Calculated properties

At the DFT-r2SCAN level, barium diffusion via vacancies in BaO (rock-salt, 2- charge state) (remark: not checked against measurements) shows a single-hop diffusion barrier at the shortest hop distance of 3.92 Å of 1.22 eV. According to r2SCAN on a learned potential's paths, nitrogen diffusion via vacancies in Ti7TaN8 (Fm-3m, #225) (path: the easiest) has a migration energy of 3.13 eV. At the DFT-HSE06 level, molybdenum interstitial migration in BAs (F-43m, #216) (zinc-blende, neutral charge state) (remark: In r2SCAN the search met a form with two or more host atoms on other elements' sites, 2.7 eV under the path's top) shows a 3D migration barrier of 3.68 eV. At the DFT-HSE06 level, Zn migration by the interstitial mechanism in C (diamond-cubic, charge +2) shows a 3D migration barrier of 0.86 eV.